Simulation summary

GGA-PBE run on intermetallic CuAl (P4/mmm, tetragonal), (110)-oriented surface, film thickness 4.1 Å finished: work function = 4.3 eV
GGA-PBE run on PdNiGeSi, (010)-oriented slab, ~12 Å thick, indexed on the ordered crystal's axes, outermost Ge replaced by Pt finished: work function = 4.9 eV
GGA-PBE run on TiNbN2 (I41/amd), (001) surface, 10.7 Å film finished: work function = 2.9 eV
GGA-PBEsol run on Ti2VCN2 (Immm, orthorhombic), (010)-oriented surface, film thickness 8.3 Å finished: work function = 3.4 eV
GGA-PBEsol run on CsCl-type RuAl, (110)-oriented surface, film thickness 12.6 Å finished: work function = 4.8 eV
WC run on intermetallic BaAl4 (I4/mmm, tetragonal), (100)-oriented surface, film thickness 13.6 Å finished: work function = 3.1 eV
r²SCAN run on ZrTiNbN3 (P3m1), (11-20) surface, 6.2 Å film finished: work function = 2.9 eV
DFT-LDA run on niobium sulfide NbS2 (R-3m, rhombohedral), two-dimensional structure, layer count 3 finished: work function = 5.6 eV
GGA-PBEsol run on vanadium molybdenum oxide VMoO2 (P-3m1, trigonal), (10-10)-oriented surface, film thickness 4.7 Å (remark: doubtful: the cells may differ in a second way, such as a distortion that only some of them made, so their differences needn't come from the stated change) finished: work function = 4.2 eV
HSE run on GeSSe, neutral Ge vacancy in a sheet, under -1% of biaxial strain in its plane, 36-atom cell finished: work function = 5.5 eV
GGA-PBEsol run on intermetallic Ag2NiSn (P4/nmm, tetragonal), (100)-oriented surface, film thickness 6.3 Å finished: work function = 4.6 eV
GGA-PBE run on NbWO4 (P-421m), (100) surface, 9.9 Å film (remark: doubtful) finished: work function = 5.0 eV
r²SCAN run on intermetallic ScHfCu2 (P4/mmm, tetragonal), (110)-oriented surface, film thickness 11.3 Å finished: work function = 3.8 eV
GGA-PBEsol run on CoCu3 (Cmcm), (001) surface, 7.0 Å film finished: work function = 4.7 eV
r²SCAN run on titanium tungsten silicide TiWSi4 (Amm2, orthorhombic), (010)-oriented surface, film thickness 8.4 Å finished: work function = 4.7 eV
PBE+D3 run on SiC (P6_3/mmc, hexagonal), (10-10)-oriented surface, film thickness 12.4 Å finished: work function = 5.9 eV; vs measured: SiC (hexagonal (listed as wurtzite), P63mc): work function 4.4 eV
DFT-LDA run on molybdenum rhenium sulfide MoReS4 (C2/m, monoclinic), two-dimensional structure, 1 layer thick finished: work function = 4.6 eV
r²SCAN run on titanium molybdenum nitride Ti3MoN2 (Imm2, orthorhombic), (100)-oriented surface, film thickness 8.3 Å finished: work function = 3.6 eV
GGA-PBE run on rock-salt NbC (Fm-3m), (001) surface, 11.1 Å film finished: work function = 3.7 eV; vs measured: NbC (Fm-3m): work function 3.8 eV
DFT-LDA run on PbSnSe2Te (R3m, rhombohedral), two-dimensional structure, layer count 2 (remark: doubtful) finished: work function = 5.6 eV
GGA-PBE run on MoSi2C3 (Imm2), (010) surface, 4.8 Å film finished: work function = 5.3 eV
GGA-PBEsol run on Si5CGe4 (R3m, rhombohedral), (11-20)-oriented surface, film thickness 7.5 Å finished: work function = 4.9 eV
PBE+D3 run on CsCl-type LiAg (Pm-3m), (110) surface, 4.4 Å film finished: work function = 3.4 eV
GGA-PBEsol run on hafnium tantalum carbide HfTaC2 (P4/mmm, tetragonal), (110)-oriented surface, film thickness 4.5 Å finished: work function = 3.2 eV
GGA-PBE run on CaMg (Cmmm), (100) surface, 3.9 Å film finished: work function = 3.0 eV
r²SCAN run on hafnium titanium silicide HfTiSi2 (Pmc2_1, orthorhombic), (010)-oriented surface, film thickness 10.2 Å finished: work function = 4.0 eV
GGA-PBEsol run on intermetallic WNi (P4/mmm, tetragonal), (110)-oriented surface, film thickness 11.3 Å finished: work function = 4.5 eV
GGA-PBEsol run on intermetallic CoPtAgAl (F-43m, cubic), (110)-oriented surface, film thickness 8.6 Å finished: work function = 4.8 eV
GGA-PBEsol run on Sn2GePb (P3m1), (11-20) surface, 9.2 Å film finished: work function = 4.0 eV
DFT-LDA run on NbMo5, (100) film, about 8 Å thick ({111} on the underlying cubic axes) finished: work function = 4.3 eV
r²SCAN run on Pb, (001)-oriented slab, approximately 7 Å thick, with Sb on the outermost Pb sites finished: work function = 4.9 eV
GGA-PBE run on tungsten palladium silicide WPdSi (Pnma, orthorhombic), (010)-oriented surface, film thickness 5.5 Å finished: work function = 4.6 eV